DFT results

Task: estimate the rev-vdW-DF2 result for the band of the bend of CH bonded to two C and Hf (mixed with the C-C stretch of CH bonded to two C and Hf; antisymmetric deformation of CH3 bonded to N; the highest in wavenumber of 6 such; 3 modes per cell) at the reacting site before the step O-H* + (O)2Hf(C5H5)(NMe2)* → (O)3Hf(C5H5)* + HNMe2 (earlier: HfCp(NMe2)3 binds at O-H and loses NMe2 as HNMe2, then the grafted group loses NMe2 as HNMe2 to another O-H) on a-SiO₂ with 4.1 surface OH sites per nm² (in-plane cell area of 1.5 nm²) (remark: such values missed their lab check in r2SCAN+rVV10; one small patch, and a learned potential made the glass).
Answer: intensity-weighted band centre (harmonic) 1424 cm⁻¹